Simulation summary

PBEsol predicts that a (11$\bar{2}$0) slab of δ-tungsten carbide has a surface energy of 4.17 J/m2. Measurements on WC (P-6m2) find a mean surface energy of 2.8 J/m².
r2SCAN predicts that a (120) slab of Lu$_{4}$Sc$_{9}$Si$_{2}$S$_{11}$ (P$\bar{1}$, no. 2) has a surface energy of 0.71 J/m2.
r²SCAN+rVV10 gives a (01$\bar{1}$3) slab of ZnGe$_{4}$Te$_{5}$ (P3m1, no. 156) a surface energy of 0.43 J/m2.
r2SCAN predicts that the (110) surface of CaZn3O4 (Pmn21) has a surface energy of 0.81 J/m2.
r²SCAN+rVV10 predicts that a (021) slab of Rb$_{2}$TlP$_{7}$ (Cc, no. 9) has a surface energy of 0.27 J/m2.
r²SCAN+rVV10 gives a (20$\bar{1}$) slab of GeAs$_{2}$Te$_{4}$ (C2/m, no. 12) a surface energy of 0.27 J/m2.
r²SCAN+rVV10 gives the (100) surface of BiCuOSe (P4/nmm) a surface energy of 0.70 J/m2.
r2SCAN gives a (201) slab of Na$_{3}$Mg$_{3}$Sc$_{3}$TeSe$_{8}$ (Cm, no. 8) a surface energy of 0.51 J/m2.
r2SCAN gives the (110) surface of Th10Sn3O26 (P2/c) a surface energy of 1.79 J/m2.
PBEsol gives a (001) slab of Mg$_{3}$Ir$_{2}$ (I4/mmm, no. 139) a surface energy of 0.65 J/m2.
r2SCAN gives a (10$\bar{1}$4) slab of ScHfB$_{4}$ (P6/mmm, no. 191) a surface energy of 2.81 J/m2.
PBEsol gives the (122) surface of Ti4Nb2GaAlH2 (Amm2) a surface energy of 1.95 J/m2.